crystal  symmetry  method  result  experiment
Ni5 Pd7  C2/m, monoclinic  r²SCAN  Ni 3d orbital occupancy per atom 8.7; nickel 3d band centre (filled states only, Fermi level at zero) -2.26 eV; Pd 4d orbital occupancy per atom 9.3; palladium 4d band centre (filled states only, Fermi level at zero) -3.02 eV  -
Ba4SrPt  Cmcm  r²SCAN  μ_0M_s 0.008 T; P(E_F) 2 %  -
Pa(PO4)F2  Pmmn  r²SCAN+rVV10 shifted to the HSE06 gap  n_a(589 nm) 1.63; RI at 589 nm (along b) 1.63; refractive index n_c at 589 nm 1.62  -
KNaPbF6  P-31c  r²SCAN shifted to the HSE06 gap  static refractive index n(0) 1.42; high-frequency relative permittivity 2.03; refractive index n (λ = 589 nm) 1.44; optical birefringence (λ → ∞) 0.017; birefringence (λ = 589 nm) 0.018; Abbe number 48  -
Ag1 Br6 Cs1 Tl1  C2, monoclinic  r²SCAN+rVV10  energy offset ΔE to the next same-spin valence band 0.37 eV  -
C1 Fe1 Ru2 Sc1  P4/mmm, tetragonal  r²SCAN  average Bader volume of Sc 9.9 Å^3; average Bader volume of Fe 11.8 Å^3; average Bader volume of Ru 17.4 Å^3; average Bader volume of C 8.2 Å^3  -
Hg1 Po1 Rb2  Fm3̄m, cubic  r²SCAN+rVV10  average Bader volume of Rb 29.0 Å^3; average Bader volume of Hg 42.6 Å^3; average Bader volume of Po 60.2 Å^3  -
Au4 Ca1 Hf1  P4/mmm, tetragonal  r²SCAN  ΔH_f -0.63 eV per atom  -
Hf4 Ir3 V1  I4/mmm, tetragonal  r²SCAN  real permittivity ε′ at 633 nm 5.4; imaginary relative permittivity (2nk) at 633 nm 22  -
Br1 Cl1 Fr1 H1  Pm, monoclinic  r²SCAN+rVV10  hole effective mass m_h* at 16° to the [101] axis 1.4 m_0; effective mass of holes in the b direction 3.9 m_0; hole effective mass m_h* at 16° to the [101̄] axis 6.9 m_0  -
A-type Y₂O₃  P3̄m1, trigonal  r²SCAN shifted to the HSE06 gap  ordinary index n_o at 589 nm (E ⊥ c) 2.03; refractive index n_c at 589 nm 1.98  Y2O3 (Ia-3): refractive index 1.92 (at 589 nm); Y2O3 (cubic, Ia-3): refractive index 1.93 (at 589 nm)
TiV3Fe4  P4/mmm  r²SCAN  density of states at the Fermi level 0.73 per eV per atom  -
C2H4O2  Pna21  r²SCAN+rVV10  density of states effective mass for electrons 10 m_0; N_c at 300 K 8.1e+20 cm^-3; energy separation to the next conduction band 0.00 eV; effective mass of holes 8.7 m_0; hole DOS mass m_dh 12 m_0; effective density of states in the valence band at 300 K 1.1e+21 cm^-3  -
Ni1 P1 Zr4  P4/mcc, tetragonal  r²SCAN  Ni–Ni nearest-neighbor distance 2.68 angstrom; P–P nearest-neighbor distance 2.68 angstrom; minimum Zr–Ni interatomic distance 2.76 angstrom  -
CsCl-type ThBi  -  r²SCAN+rVV10  absorption cross section per unit volume of a small sphere in water from 400 to 700 nm 8.5 μm²/μm³; absorption cross section per unit volume of a small sphere in water from 700 to 1350 nm 4.0 μm²/μm³  -
Ba1 Cl4 Pu1  C2/c, monoclinic  r²SCAN+rVV10 shifted to the HSE06 gap  theoretical absorption onset energy minus bandgap 0.19 eV; direct absorption edge (α = 10 μm⁻¹) 2.73 eV; absorption coefficient at 589 nm from direct transitions 0.23 per μm; maximum theoretical PV efficiency for a 0.5-micrometer-thick absorber (direct absorption only) 14.1 %  -